[rev-vdW-DF2] Ir in place of one Rh atom in the top plane of the Rh(110) surface: Ir height above the topmost atoms of the clean surface = -0.04 Å, deviation of the iridium atom from the regular lattice position = 0.04 Å, Ir–Rh nearest-neighbour distance = 2.57 Å, Bader charge on Ir = -0.15 e, maximum atomic displacement d_max in the host = 0.04 Å